First-principles data

Within DFT (LDA), an isolated sheet of ordered Hf0.5Zr0.5Se2 is found to have an ionization potential of 5.61 eV.